1. trigonal TiSi3C4 (P3m1): DFT (PBEsol) frequency of the lowest Γ-point optical mode (negative values denote imaginary frequencies) 106.5 cm-1, Tr(κL)/3 at room temperature 125.1 W m-1 K-1, lattice thermal conductivity perpendicular to the c axis at room temperature 163.1 W m-1 K-1, phonon thermal conductivity along the c-axis at room temperature 49.14 W m-1 K-1, κl,avg (300 K, no isotope scattering) 140.7 W m-1 K-1, average electronic part of the relative permittivity 10.22